Calculated properties

1. InGaZnO4 quenched into the amorphous state at 270 K ps⁻¹, Ga atom (neighbours O at 1.82, 1.86 and 1.91 Å; H at 1.57 Å; nearest metal Ga at 3.12 Å; 1.57 Å from the defect) at an O vacancy holding one H (charge +1; as H on metal; the missing O was bonded to 1 In, 1 Ga and 2 Zn; nearest metals Ga at 1.9 Å, Zn at 2.4 Å, Zn at 2.5 Å, In at 2.8 Å and Ga at 3.3 Å): r2SCAN (remark: such values missed their lab check; a learned potential made the glass) C_Q (e²qQ/h) of ⁷¹Ga 22.6 MHz, quadrupolar asymmetry parameter η_Q 0.81